Calculated properties

| Crystal | Symmetry | System | Functional | Remark | Result | experiment |
|---|---|---|---|---|---|---|
| Al2AsBi | I-42d | - | HSE06 hybrid DFT | - | calculated lowest direct bandgap 1.349 eV | - |
| Ag1 Au1 Cs2 Te2 (11-20) surface | No. 187 | film thickness 9.5 Å | revTPSS | - | calculated lowest direct bandgap 1.976 eV | - |
| Br3 Cd1 Tl1 | No. 62 | - | HISS | - | calculated lowest direct bandgap 4.242 eV | - |
| ordered Mg<sub>0.5</sub>Hg<sub>0.5</sub>S (100) surface | No. 33 | film thickness 14.2 Å | r2SCAN meta-GGA | - | calculated lowest direct bandgap 1.973 eV | - |
| Ca1 O3 Zr1 (11-20) surface | No. 161 | film thickness 8.4 Å | HSEsol | - | calculated lowest direct bandgap 5.128 eV | - |
| ordered In<sub>0.75</sub>Al<sub>0.25</sub>As (11-20) surface | No. 156 | film thickness 8.4 Å | HISS | - | calculated lowest direct bandgap 2.181 eV | - |
| Co1 Mn3 Si2 V2 | No. 160 | - | HSE06 hybrid DFT | doubtful | calculated lowest direct bandgap 1.029 eV | - |
| Ag2 Ba2 S2 Se1 (001) surface | No. 12 | film thickness 17.8 Å | BLYP | - | calculated lowest direct bandgap 1.173 eV | - |
| Ga5NPAs3 | Cm | (010) surface, 7.6 Å film | HSEsol | - | calculated lowest direct bandgap 2.081 eV | - |
| Al2 As1 In2 P3 (11-20) surface | No. 156 | film thickness 4.0 Å | HSE06 hybrid DFT | - | calculated lowest direct bandgap 2.900 eV | - |
| N2 S1 Th2 (11-20) surface | No. 164 | film thickness 8.0 Å | r2SCAN meta-GGA | - | calculated lowest direct bandgap 1.966 eV | - |
| K3BP2 | C2/c | - | r2SCAN meta-GGA | - | calculated lowest direct bandgap 2.198 eV | - |
| In8 S2 Se5 Te1 | No. 6 | two-dimensional (2D) nanosheet, 1 ML | HSE06+D3 | - | calculated lowest direct bandgap 2.352 eV | - |
| Cs5H4Br | C2/m | (100) surface, 13.2 Å film | DFT (PBEsol) | - | calculated lowest direct bandgap 2.453 eV | - |
| Hg1 S2 Te3 Zn4 | No. 8 | - | HSE06 hybrid DFT | - | calculated lowest direct bandgap 1.286 eV | - |
| As2 Cs1 In1 Mg1 (010) surface | No. 12 | film thickness 4.4 Å | HSE06 hybrid DFT | - | calculated lowest direct bandgap 1.907 eV | - |
| Lu2 O5 Zr1 | - | (001)-oriented film, ca. 11 Å thick, in the ordered crystal's own setting, outermost Lu sites occupied by La | MS1 | - | calculated lowest direct bandgap 2.435 eV | - |
| Ac1 Cs1 S1 Se1 (11-20) surface | No. 160 | film thickness 4.5 Å | HSE06 hybrid DFT | - | calculated lowest direct bandgap 3.194 eV | - |
| La2Ni2AsP | P-6m2 | (11-20) surface, 6.1 Å film | HSE06 hybrid DFT | - | calculated lowest direct bandgap 0.573 eV | - |
| Ge2STe | P21/m | (110) surface, 13.1 Å film | DFT (PBEsol) | - | calculated lowest direct bandgap 0.624 eV | - |
| Ca1 H1 Sb1 Zn1 | No. 160 | - | r2SCAN meta-GGA | - | calculated lowest direct bandgap 1.425 eV | - |
| zinc-blende AlAs | F-43m | (110) surface, 8.0 Å film | SCAN | - | calculated lowest direct bandgap 2.017 eV | bulk AlAs (zincblende, F-43m): smallest direct gap = 3.0 eV |
| KCN | Cc | (010) surface, 4.4 Å film | DFT (PBEsol) | - | calculated lowest direct bandgap 5.456 eV | - |
| Al1 Ga1 In1 P3 | No. 9 | - | HISS | - | calculated lowest direct bandgap 2.942 eV; reciprocal of the direction-averaged inverse hole effective mass 0.273 m_0 | - |